When Hf2Ca2OF12 (space group No. 8) is calculated with HSE06, the calculated Eg (direct) is 6.22 eV.

When Sr2Bi2O7 (space group Imma) is calculated with HSE06, the calculated electronic band gap is 1.67 eV.

When Ag2Zn2FeP3O12 (space group No. 9) is calculated with r2SCAN+U, the magnetic moment is 0.00 μB/atom.

When Ac2Po3S2 (space group Cmcm) is calculated with r2SCAN, the calculated electronic band gap is 0.00 eV.

When CoRb2O4 (space group No. 62) is calculated with r2SCAN+U, the density is 3.85 g/cm^3.

When SnAl2ZnAs4 (space group No. 121) is calculated with HSE06, the calculated electronic band gap is 1.62 eV.

We ran r2SCAN on LiMgScWN4 (space group Pc) and found that its density is 5.39 g/cm^3, its formation energy ΔEcp relative to the most competing phases is 45 meV per atom and its cohesion energy is 5.51 eV atom⁻¹.

When BeMgSiO4 (space group No. 63) is calculated with r2SCAN, the electronic dielectric permittivity εel (r2SCAN meta-GGA) is 2.86.

We ran r2SCAN+rVV10 on the (100) facet of GaAu (space group No. 62) and found that its γ_surf is 1.18 J/m2.

When rock-salt CdTe (spin polarization neglected) is calculated with r2SCAN, the formation energy per atom is -0.40 eV atom⁻¹. Experimentally, CdTe (F-43m) has a formation enthalpy of -92 kJ/mol, or -0.477 eV/atom (298 K).

When TiCo3O8 (space group No. 14) is calculated with r2SCANh, the formation energy per atom is -1.57 eV atom⁻¹.

We ran Boltzmann equation in r2SCAN, with Zr's mass set to 47.9 on Al2Rh2Ru2TiZr (space group No. 115) (temperature: 300, mass of: Zr, mass: 47.9) (remark: without scattering by electrons) and found that its b-axis lattice thermal conductivity at room temperature (BTE, r2SCAN) with the atomic mass of one element changed is 22.67 W/m-K and its lattice thermal conductivity along the c axis at room temperature (BTE, r2SCAN, one element's mass modified) is 21.91 W/m-K.

We ran r2SCAN+rVV10 on the (023) surface of Ga2Te5 (space group Cmc21) (remark: may be polar) and found that its γ_surf is 0.36 J/m2.

When AlBeLiO3 (space group No. 160) is calculated with r2SCAN, the magnetic moment is 0.00 μB/atom.

When AlCo4Fe5 (space group No. 123) is calculated with PBEsol, the mean spin polarisation of the phonon-limited current is 77 %, the phonon-limited current spin polarization P, maximized over direction is 98 %, the magnitude of the mean phonon-limited current spin polarization is 77 % and the e-ph-limited resistivity at room temperature, minimised over current direction is 5.15 μΩ-cm.

We ran r2SCAN, Reuss's bound at 300 K on GaFe7 (space group No. 229) and found that its bulk modulus (Reuss bound) at room temperature calculated with r²SCAN is 163.1 GPa.

When chalcopyrite CuGaS2 (space group I-42d) (carriers: both) is calculated with a model fitted to full electron-phonon transport (PBEsol, on bands fitted to HSE06's, with spin-orbit coupling), the p-type PF_max (averaged over directions, model fitted to full electron-phonon matrix elements) is 12 μW/(cm K²).

When GeTeO5 (space group No. 15) is calculated with HSEsol, the calculated Eg (direct) is 3.93 eV, the density is 5.17 g/cm^3 and the formation energy ΔEcp relative to the most competing phases is 37 meV per atom.

When Co2Si3Te3 (space group No. 148) is calculated with r2SCAN, the volume per atom is 19.5 Å³ per atom.

We ran r2SCAN, with independent particles on Sn4Pt3IrHf4 (space group No. 215) and found that its extinction coefficient k of the film at 193 nm is 2.54, its thin-film refractive index (n) at λ = 193 nm is 1.96 and its absorber thickness for OD = 3 at λ = 193 nm is 41 nm.

We ran AMSET without the carriers' screening of phonons (r2SCAN's bands fitted to HSE06's, with spin-orbit coupling) on Y2Te3 (space group No. 71) (temperature: 300, bands: hse06, carriers: electrons, doping: 19) and found that its μn at room temperature from AMSET is 81 cm2/V·s, its AMSET-calculated n-type mobility at room temperature along the axis with the second-highest mobility is 89 cm2/V·s, its POP share of the total electron scattering rate at room temperature (pure crystal) is 98 %, its polar optical phonon scattering rate of electrons in the pure crystal at room temperature is 70.9 per ps, its AMSET carrier mobility at an n-type doping level of 10¹⁹ cm⁻³ and T = 300 K is 62 cm2/V·s and its σ (AMSET, ne = 10¹⁹ cm⁻³, T = 300 K) is 100 S/cm. Experimentally, Y2Te3 (Fddd) has an electron mobility of 140 cm²/(V s).

We ran r2SCAN on the (100) facet of YAg2Zn2As3O12 (space group No. 142) (remark: may be polar) and found that its γ_surf is 0.86 J/m2.

When V4Re3Os (space group Im-3m) is calculated with r2SCAN, the electrical resistivity at 300 K is 15.8 μΩ-cm.

When PdPt3S4 (space group P42/m) (temperature: 300) is calculated with r2SCAN, the lattice contribution to the thermal conductivity at room temperature, maximized over direction (Boltzmann equation, r2SCAN functional) is 27.96 W/m-K, the average lattice thermal conductivity κL at room temperature without isotope scattering (Boltzmann transport equation, r2SCAN) is 28.98 W/m-K, the proportion of heat-carrying phonon scattering due to four-phonon interactions in an r2SCAN BTE calculation at room temperature is 13.5 %, the Λ at κ_cum/κL = 0.5 (r2SCAN phonon BTE, 300 K) is 153.0 nm, the lattice contribution to the thermal conductivity along a at room temperature (Boltzmann transport, r2SCAN functional) is 25.39 W/m-K and the b-axis κl at room temperature obtained by solving the BTE with the r²SCAN functional is 25.39 W/m-K.